Computed values

## Si0.5Ge0.5(100), with OH on each dimer's Si and H on its Ge, on alternate sides of the row, C atom (in C11H24N3Zr; bonded to 3 H and N; one of 6 alike) of reacted ZrCp(NMe2)3 (turned into C11H24N3Zr (with H from the slab, on O)), coverage 0.82 per nm²
HSE06 ΔSCF on r2SCAN+rVV10 geometries results
remark: its lab check passed, but had no case like this; one random arrangement of the alloy; other products may be lower
binding energy Eb of the carbon 1s level with respect to the vacuum level of the surface without adsorbates (calibrated to one measured line): 290.16 eV

## clean m-HfO2(001), C atom (in C4F4; bonded to 2 F and C, and to O of the surface) of reacted hexafluorobutadiene (split into C4F4 (on Hf and O) and 2 × F (on Hf)), θ = 0.95 nm⁻²
PBEsol ΔSCF on r2SCAN+rVV10 geometries results
remark: its lab check passed, but had no case like this; the surface is metastable, as it has a lower form; other products may be lower; less sure, as electrons probably drifted into a level that the hole pulls down
binding energy Eb of the carbon 1s level with respect to the vacuum level of the surface without adsorbates (calibrated to one measured line): 296.31 eV